{"compound": "monoclinic HfO2", "system": "La_{Hf}, charge +2, spin 3/2, about C1 symmetry, nucleus: O with 3 Hf at 2.13 to 2.17 Å, 1 La at 2.37 Å and 1 O at 2.37 Å, 2.37 Å from the atom with the most spin", "method": "r2SCAN on HSE06 geometries", "remark": "a lower, rearranged state exists; in a test radical the isotropic part was over 25% off the all-electron value", "isotropic ¹⁷O hyperfine constant A_iso [MHz]": -2.99, "¹⁷O dipolar hyperfine coupling T (A∥ = a_iso + 2T) [MHz]": -3.89}
{"compound": "pristine Ru(0001)", "system": "C atom (in C3H7Cl2Si; bonded to 3 H and C) of reacted Si(nPr)Cl3 (split into C3H7Cl2Si (on Ru) and Cl (on Ru)), coverage 0.99 per nm²", "method": "r2SCAN ΔSCF on r2SCAN+rVV10 geometries", "remark": "not checked against measurements; other products may be lower", "initial-state part of the C 1s shift (relative to C bonded to 3 H and C in gaseous Si(nPr)Cl3, after adding the adsorbate-free surface's work function) [eV]": 0.38}
{"compound": "SiC", "space_group": "P6_3mc", "system": "interstitial fluorine at the basal 90° Shockley partial with an carbon core, 4H polytype, Burgers vector 1/3⟨1-100⟩, line along ⟨11-20⟩, glide plane (0001), core structure: glide set, with the single-period reconstruction, one defect per 12.3 Å of line", "method": "HSE06 on r2SCAN geometries", "remark": "the same calculation in r2SCAN missed its lab check in Si; the clean core has a lower form, which was corrected for; the core shifts or is rebuilt, so it depends on the defects' spacing", "segregation energy from the bulk (charge state -1) to the dislocation core (charge state +2), Fermi level at mid-gap, sign chosen so that positive means attraction [eV]": 2.61, "defect–dislocation binding energy for q = +1, positive for attraction [eV]": 3.72, "defect–dislocation binding energy for q = -1, positive for attraction [eV]": 1.59}
{"compound": "dissociation of WClBr4 into WClBr3 and Br in the gas phase", "method": "r2SCAN-D4//ωB97X-D3(BJ)", "remark": "not checked against measurements", "energy required to break the bond at T = 0 K [eV]": 2.22}
{"compound": "bare Mo(110) surface", "system": "tricarbonyl(cycloheptatriene)molybdenum adsorbed on a full inhibitor layer of pyridine (bound by pyridine → C5H4N* + ½ H2; 4.6 per nm²), 1.54 nm² cell", "method": "transition-state theory on rev-vdW-DF2//r2SCAN+rVV10", "remark": "not checked against measurements; with estimated vibrations", "150 °C rate constant for desorption as the intact molecule, as log10(k/s⁻¹)": 12.9}
{"compound": "hydroxylated α-cristobalite SiO2(101) with 4.9 single silanols per nm²", "system": "reaction O-Si(nPr)Cl2* + H2O → O-SiCl2(OH)* + C3H8 (co-reactant's ligand exchange; following O-H* + Si(nPr)Cl3 → O-Si(nPr)Cl2* + HCl; the grafted Si is bonded to one O of the surface), 1.63 nm² cell", "method": "rev-vdW-DF2//r2SCAN+rVV10", "remark": "r2SCAN+rVV10 missed its lab check on barriers; a higher saddle may lie on the way", "Ea from the adsorbed state [eV]": 2.22, "transition-state energy relative to the separated reactants [eV]": 1.52, "reverse activation energy from the adsorbed products [eV]": 2.62}
{"compound": "CN(ads) on Rh(211)", "system": "1.07 nm² cell", "method": "rev-vdW-DF2", "Φ at 9.4 adsorbates per nm² [eV]": 7.64, "average net Bader charge on each adsorbate at 9.4 nm^-2 [e]": -0.52, "Φ at 10.3 adsorbates per nm² [eV]": 7.96, "average net Bader charge on each adsorbate at 10.3 nm^-2 [e]": -0.49, "Φ at 11.2 adsorbates per nm² [eV]": 8.18, "average net Bader charge on each adsorbate at 11.2 nm^-2 [e]": -0.45}
{"compound": "gaseous SiH3(StBu)", "system": "name: (tert-butanethiolato)silane", "method": "ωB97M-V//ωB97X-D3(BJ)", "remark": "not checked against measurements; the ion is at best metastable", "adiabatic electron affinity [eV]": -0.61, "vertical photodetachment energy of the anion [eV]": 1.04}